Crystal & System & Theory & Remark & Result \\
\hline
Ne–Pd pair (neutral atoms, isolated) & lowest electronic state found, spin-unrestricted & scalar-relativistic r²SCAN & - & number of spin-up minus spin-down electrons with the atoms 1.2 Å apart 0.00; number of spin-up minus spin-down electrons with the atoms 1.3 Å apart 0.00; number of spin-up minus spin-down electrons with the atoms 1.4 Å apart 0.00; number of spin-up minus spin-down electrons with the atoms 1.5 Å apart 0.00; number of spin-up minus spin-down electrons with the atoms 1.6 Å apart 0.00; number of spin-up minus spin-down electrons with the atoms 1.8 Å apart 0.00 \\
Ba–Hf pair (neutral atoms, isolated) & lowest electronic state found, spin-unrestricted & scalar-relativistic r²SCAN & - & number of spin-up minus spin-down electrons with the atoms 0.4 Å apart 0.00; number of spin-up minus spin-down electrons with the atoms 0.45 Å apart 0.00; number of spin-up minus spin-down electrons with the atoms 0.5 Å apart 2; number of spin-up minus spin-down electrons with the atoms 0.8 Å apart 2; number of spin-up minus spin-down electrons with the atoms 0.9 Å apart 2; number of spin-up minus spin-down electrons with the atoms 1 Å apart 2 \\
Pd–Lu pair (neutral atoms, isolated) & lowest electronic state found, spin-unrestricted & scalar-relativistic r²SCAN & - & number of spin-up minus spin-down electrons with the atoms 0.8 Å apart 3; number of spin-up minus spin-down electrons with the atoms 0.9 Å apart 3; number of spin-up minus spin-down electrons with the atoms 1 Å apart 1; number of spin-up minus spin-down electrons with the atoms 1.1 Å apart 1; number of spin-up minus spin-down electrons with the atoms 1.2 Å apart 1; number of spin-up minus spin-down electrons with the atoms 1.3 Å apart 1 \\
Ne–S pair (neutral atoms, isolated) & lowest electronic state found, spin-unrestricted & scalar-relativistic LDA & unlike r2SCAN's & number of spin-up minus spin-down electrons with the atoms 0.2 Å apart 0.00; number of spin-up minus spin-down electrons with the atoms 0.25 Å apart 0.00; number of spin-up minus spin-down electrons with the atoms 0.3 Å apart 0.00; number of spin-up minus spin-down electrons with the atoms 1.8 Å apart 0.00 \\
an isolated pair of neutral Ga and Hf atoms & lowest electronic state found, spin-unrestricted & scalar-relativistic ωB97M-V & unlike r2SCAN's & number of spin-up minus spin-down electrons with the atoms 2.2 Å apart 3 \\
F–K pair (neutral atoms, isolated) & lowest electronic state found, spin-unrestricted & scalar-relativistic PBE0 & unlike r2SCAN's & number of spin-up minus spin-down electrons with the atoms 0.4 Å apart 2 \\
an isolated pair of neutral Hf and Ir atoms & lowest electronic state found, spin-unrestricted & scalar-relativistic r²SCAN & - & number of spin-up minus spin-down electrons with the atoms 1.1 Å apart 1; number of spin-up minus spin-down electrons with the atoms 1.2 Å apart 1; number of spin-up minus spin-down electrons with the atoms 1.3 Å apart 1; number of spin-up minus spin-down electrons with the atoms 1.4 Å apart 1; number of spin-up minus spin-down electrons with the atoms 1.5 Å apart 1; number of spin-up minus spin-down electrons with the atoms 1.6 Å apart 1 \\
N–Ne pair (neutral atoms, isolated) & lowest electronic state found, spin-unrestricted & scalar-relativistic CCSD(T) & unlike r2SCAN's & number of spin-up minus spin-down electrons with the atoms 0.7 Å apart 3 \\
Cr–Tc pair (neutral atoms, isolated) & lowest electronic state found, spin-unrestricted & scalar-relativistic r²SCAN & - & number of spin-up minus spin-down electrons with the atoms 0.6 Å apart 3; number of spin-up minus spin-down electrons with the atoms 0.7 Å apart 1; number of spin-up minus spin-down electrons with the atoms 0.8 Å apart 1; number of spin-up minus spin-down electrons with the atoms 0.9 Å apart 1; number of spin-up minus spin-down electrons with the atoms 1 Å apart 1; number of spin-up minus spin-down electrons with the atoms 1.1 Å apart 1 \\
Ar–Hf pair (neutral atoms, isolated) & lowest electronic state found, spin-unrestricted & scalar-relativistic r²SCAN & - & number of spin-up minus spin-down electrons with the atoms 0.7 Å apart 0.00; number of spin-up minus spin-down electrons with the atoms 0.8 Å apart 0.00; number of spin-up minus spin-down electrons with the atoms 0.9 Å apart 0.00; number of spin-up minus spin-down electrons with the atoms 1 Å apart 2; number of spin-up minus spin-down electrons with the atoms 1.6 Å apart 2; number of spin-up minus spin-down electrons with the atoms 1.8 Å apart 2 \\
V–Ga pair (neutral atoms, isolated) & lowest electronic state found, spin-unrestricted & scalar-relativistic Hartree-Fock & unlike r2SCAN's & number of spin-up minus spin-down electrons with the atoms 0.9 Å apart 4; number of spin-up minus spin-down electrons with the atoms 1.4 Å apart 6; number of spin-up minus spin-down electrons with the atoms 1.5 Å apart 6 \\
an isolated pair of neutral H and Ta atoms & lowest electronic state found, spin-unrestricted & scalar-relativistic MP2 & unlike r2SCAN's & number of spin-up minus spin-down electrons with the atoms 1.3 Å apart 2; number of spin-up minus spin-down electrons with the atoms 1.4 Å apart 2 \\
Ni–Tc pair (neutral atoms, isolated) & lowest electronic state found, spin-unrestricted & scalar-relativistic CCSD(T) & less sure, as one determinant describes the pair poorly; unlike r2SCAN's & number of spin-up minus spin-down electrons with the atoms 1 Å apart 1; number of spin-up minus spin-down electrons with the atoms 1.3 Å apart 1 \\
Cl–Tl pair (neutral atoms, isolated) & lowest electronic state found, spin-unrestricted & scalar-relativistic r²SCAN & - & number of spin-up minus spin-down electrons with the atoms 0.3 Å apart 2; number of spin-up minus spin-down electrons with the atoms 0.35 Å apart 2; number of spin-up minus spin-down electrons with the atoms 0.4 Å apart 2; number of spin-up minus spin-down electrons with the atoms 0.45 Å apart 2; number of spin-up minus spin-down electrons with the atoms 0.5 Å apart 2; number of spin-up minus spin-down electrons with the atoms 0.6 Å apart 2 \\
Na–V pair (neutral atoms, isolated) & lowest electronic state found, spin-unrestricted & scalar-relativistic r²SCAN & - & number of spin-up minus spin-down electrons with the atoms 0.15 Å apart 4; number of spin-up minus spin-down electrons with the atoms 0.2 Å apart 2; number of spin-up minus spin-down electrons with the atoms 0.25 Å apart 2; number of spin-up minus spin-down electrons with the atoms 0.3 Å apart 2; number of spin-up minus spin-down electrons with the atoms 0.35 Å apart 2; number of spin-up minus spin-down electrons with the atoms 0.4 Å apart 0.00 \\
B–Y pair (neutral atoms, isolated) & lowest electronic state found, spin-unrestricted & scalar-relativistic r²SCAN & - & number of spin-up minus spin-down electrons with the atoms 0.4 Å apart 0.00; number of spin-up minus spin-down electrons with the atoms 0.45 Å apart 0.00; number of spin-up minus spin-down electrons with the atoms 0.5 Å apart 0.00; number of spin-up minus spin-down electrons with the atoms 0.6 Å apart 0.00; number of spin-up minus spin-down electrons with the atoms 0.7 Å apart 0.00; number of spin-up minus spin-down electrons with the atoms 0.8 Å apart 0.00 \\